{"compound": "H-covered Si(001)-2×1, with its top two layers of Ge", "system": "reaction H* + H* → H2(g) (recombinative desorption) at the two atoms of one dimer (Ge-H and Ge-H), in-plane supercell area 2.36 nm²", "method": "RPBE//r2SCAN+rVV10", "remark": "r2SCAN+rVV10 missed its lab check on barriers; a higher saddle may lie on the way; a lower path may exist; other bonds change too; the surface rearranged as it relaxed", "activation energy Ea [eV]": 2.04, "reverse activation energy from the adsorbed products [eV]": 1.16}
{"compound": "methylated amorphous SiO₂ as a model for SiOCH, with 2.8 Si–CH₃ nm⁻² and 1.4 OH nm⁻²", "system": "reaction [C2H3O2]* + Ru(acac)3 → acac* + [C2H3O2]Ru(acac)2 (Ru(acac)3 = tris(acetylacetonato)ruthenium) at a full inhibitor layer of acetic acid (bound by AcOH + OH* → C2H3O2* + H2O; 0.7 per nm²), in-plane cell area 1.45 nm²", "method": "HSE06-D3(BJ)//r2SCAN+rVV10", "remark": "not checked against measurements; a higher saddle may lie on the way; an unconfirmed saddle; crowded by its periodic images; one patch of a glass that a learned potential made; the slab may have a lower form", "activation barrier from the adsorbed state [eV]": 2.59}
{"compound": "β-Si₃N₄(0001) with a mixed termination of 6.0 NH₂ nm⁻² and 6.0 NH nm⁻²", "system": "etch step (*N)2(*NH)SiF + HF(g) → (*N)2SiF2···*NH2 (HF adding across the Si-N back bond (to *NH); biaxially strained by -2%), A_cell = 1.44 nm²", "method": "r2SCAN+rVV10", "remark": "this method missed its lab check on barriers; a lower path may exist", "activation energy from the adsorbed state [eV]": 1.18, "saddle-point energy relative to the separated-reactant asymptote [eV]": 0.66, "energy barrier for the reverse reaction [eV]": 0.53}
{"compound": "Si(111), with one H on each top Si atom", "system": "etch step (*Si)SiCl3 + HCl(g) → *SiH + SiCl4(g) (HCl breaking the last Si-Si back bond; once the site has reacted with 2 HCl), 1.15 nm² cell", "method": "HSE06-D3(BJ)//r2SCAN+rVV10", "remark": "r2SCAN+rVV10 missed its lab check on barriers; a higher saddle may lie on the way; other bonds change too", "activation energy from the adsorbed state [eV]": 1.86, "saddle-point energy relative to the separated reactants [eV]": 1.65, "reverse activation energy from the adsorbed products [eV]": 2.37, "overall barrier including desorption (largest rise from any state to a later one) [eV]": 1.86}
{"compound": "bare TiN(100)", "system": "reaction [C4H9S]* + Mo(PhEt)2 → [C4H9S]Mo(PhEt)* + PhEt (Mo(PhEt)2 = bis(ethylbenzene)molybdenum) at a full inhibitor layer of butanethiol (bound by BuSH → C4H9S* + ½ H2; 5.6 per nm²), 1.78 nm² cell", "method": "rev-vdW-DF2//r2SCAN+rVV10", "remark": "not checked against measurements; from a constrained structure, not a true saddle; its electronic state is in doubt; the reference layer relaxed to a lower form", "activation barrier from the adsorbed state [eV]": 6.52}
{"compound": "H-terminated Si(001)-(2×1) with a single C atom as the dimer partner of the first atom", "system": "reaction H* + H* → H2(g) (recombinative desorption) at neighbouring atoms of two dimers in one row (Si-H and Si-H), in-plane supercell area 2.36 nm²", "method": "HSE06-D3(BJ)//r2SCAN+rVV10", "remark": "r2SCAN+rVV10 missed its lab check on barriers", "activation energy Ea [eV]": 2.40, "reverse activation energy from the adsorbed products [eV]": 0.05, "overall energy barrier including desorption (largest rise from any state to a later one) [eV]": 2.43}
{"compound": "amorphous Al₂O₃ (7.2 OH/nm²)", "system": "etch step *Al + *OH + HF(g) + NH3(g) → *Al-F + H2O(g) + NH3(g) (HF turning OH into H2O, with NH3 as the proton's relay), 1.11 nm² slab cell", "method": "rev-vdW-DF2//r2SCAN+rVV10", "remark": "not checked against measurements; a barrierless path may exist; one patch of a glass that a learned potential made; the surface is metastable, as it has a lower form", "activation energy from the adsorbed state [eV]": 0.34, "saddle-point energy relative to the separated reactants [eV]": -1.27, "reverse activation energy from the adsorbed products [eV]": 0.40, "overall barrier including desorption (largest rise from any state to a later one) [eV]": 1.05}
{"compound": "otherwise clean silicon (001) surface with 2×1 periodicity and a single phosphorus atom immediately below the reaction site", "system": "reaction BH2* → BH* + H* (decomposition of an adsorbed fragment; the group's H moves to a surface Si atom that is three or more bonds from its site, and its B atom bonds to a surface Si atom that is two bonds from its site) at the two atoms of one dimer (Si-BH2 and Si-H), in-plane supercell area 2.36 nm²", "method": "rev-vdW-DF2//r2SCAN+rVV10", "remark": "r2SCAN+rVV10 missed its lab check on barriers; its electronic state is in doubt; the surface rearranged as it relaxed", "activation energy Ea [eV]": 1.16, "activation energy for the back reaction [eV]": 1.04}
{"compound": "hydroxylated monoclinic-phase HfO₂ (1̄11), OH site density 2.3 per nm² terminal plus 2.3 per nm² bridging", "system": "reaction O-H* + O-Hf(NEtMe)3* → (O)2Hf(NEtMe)2* + HNEtMe (later ligand exchange; following O-H* + Hf(NEtMe)4 → O-Hf(NEtMe)3* + HNEtMe; the grafted Hf is bonded to two O of the surface), in-plane supercell area 1.31 nm²", "method": "RPBE//r2SCAN+rVV10", "remark": "r2SCAN+rVV10 missed its lab check on barriers; a higher saddle may lie on the way", "activation energy Ea [eV]": 0.92, "reverse activation energy from the adsorbed products [eV]": 0.62, "overall energy barrier including desorption (largest rise from any state to a later one) [eV]": 0.92}
{"compound": "otherwise clean GaN(11-20)", "system": "reaction CH3* → CH2* + H* (decomposition of an adsorbed fragment; the group's H moves to a surface N atom that is three or more bonds from its site, and its C atom bonds to a surface Ga atom that is two bonds from its site) at two bonded surface atoms (Ga-CH3 and N-H), 1.14 nm² cell", "method": "rev-vdW-DF2//r2SCAN+rVV10", "remark": "r2SCAN+rVV10 missed its lab check on barriers; a structure isn't fully relaxed", "activation energy Ea [eV]": 2.08, "activation energy for the back reaction [eV]": 0.59}
{"compound": "Ge(111) surface with each topmost Ge atom bonded to one H atom", "system": "etch step (*Ge)3GeH + H2O(g) + H2O(g) → (*Ge)2GeH(OH) + *GeH + H2O(g) (H2O breaking the Ge-Ge back bond, with a second H2O as the proton's relay), A_cell = 1.25 nm²", "method": "HSE06-D3(BJ)//r2SCAN+rVV10", "remark": "r2SCAN+rVV10 missed its lab check on barriers", "activation energy from the adsorbed state [eV]": 2.75, "saddle-point energy relative to the separated-reactant asymptote [eV]": 2.27, "reverse activation energy relative to the adsorbed products [eV]": 1.50, "overall energy barrier (largest increase from any state to a subsequent one, including desorption) [eV]": 2.75}
{"compound": "bare Cu(111) surface", "system": "reaction CHO2* → H* + CO2 at a full inhibitor layer of HCOOH (bound by HCOOH → CHO2* + ½ H2; 6.7 per nm²), in-plane cell area 1.48 nm²", "method": "RPBE//r2SCAN+rVV10", "remark": "r2SCAN+rVV10 missed its lab check on layers' densities and losses; a higher saddle may lie on the way; other bonds change too", "reaction barrier [eV]": 0.66}
{"compound": "model native oxide of Cu: Cu₂O(100), bridging OH coverage 5.6 per nm²", "system": "reaction O-H* + Ru(C6H6)(chd) → O-Ru(chd)(C6H6·H)* (Ru(C6H6)(chd) = (benzene)(1,3-cyclohexadiene)ruthenium), in-plane cell area 1.43 nm²", "method": "HSE06-D3(BJ)//r2SCAN+rVV10", "remark": "r2SCAN+rVV10 missed its lab check on barriers; a lower path may exist", "activation barrier from the adsorbed state [eV]": 2.10, "ΔE‡ relative to the separated reactants [eV]": 1.03}
{"compound": "amorphous SiBCN with 8% H (modelled as Si28B24N54C8H10)", "system": "reaction B-C + NH3 → B-NH2 + H-C of one molecule with one B-C bond, at one 1.62 Å bond picked as typical, with the attacked B bonded to 2 N and 1 C, and the leaving C to 3 B and 1 Si at angles of 104°, 113° and 133° to the bond", "method": "r2SCAN on r2SCAN+rVV10 geometries", "remark": "barely checked against measurements; the glass is a bond-switching model; other bonds change too; this glass's gap and easiest reactions may be those of defects; probably about 0.2 eV too low, to judge by coupled cluster on molecules; includes the molecule's move from another atom, where it may react more easily", "transition-state energy above the molecule's lowest state beside the bond [eV]": 2.91}
{"compound": "OH-terminated amorphous Ta₂O₅ (4.7 OH nm⁻²)", "system": "reaction O-H* + Mo(cht)(CO)3 → O-Mo(CO)3(cht·H)* (Mo(cht)(CO)3 = tricarbonyl(cycloheptatriene)molybdenum), in-plane cell area 1.27 nm²", "method": "ωB97M-V//r2SCAN+rVV10", "remark": "r2SCAN+rVV10 missed its lab check on barriers; one patch of a glass that a learned potential made; the saddle may be that of another motion; the slab has a lower form", "activation barrier from the adsorbed state [eV]": 1.62, "ΔE‡ relative to the separated reactants [eV]": 0.19}
{"compound": "AlN(0001) with 0.75 ML NH₂ + 0.25 ML NH₃ on the surface Al atoms", "system": "reaction N-H* + Ru(dmpd)2 → N-Ru(dmpd)* + Hdmpd (Ru(dmpd)2 = bis(2,4-dimethylpentadienyl)ruthenium), in-plane cell area 1.00 nm²", "method": "ωB97M-V//r2SCAN+rVV10", "remark": "r2SCAN+rVV10 missed its lab check on barriers; a lower path may exist; the polar slab has an unscreened field", "activation barrier from the adsorbed state [eV]": 2.83, "ΔE‡ relative to the separated reactants [eV]": 1.98}
{"compound": "clean RuAl(110) slab", "system": "etch step ClF3(g) → Cl (on 1 Al and 2 Ru) + F (on 1 Al and 2 Ru) + F (on 1 Ru) + F (on 2 Al) (ClF3 breaking its Cl-F bond), 1.00 nm² slab cell", "method": "r2SCAN+rVV10", "remark": "not checked against measurements; no saddle was found; r2SCAN+rVV10's magnetism here may be an artefact", "ETS − EIS [eV]": 0.00}